Calculated properties

rMS-RPBEl run on orthorhombic ordered MgCuAs0.5P0.5 (space group Imma, orthorhombic) finished: energy relative to the composition-weighted average of MgCuAs and MgCuP in their P4/nmm forms = 6.151 meV per atom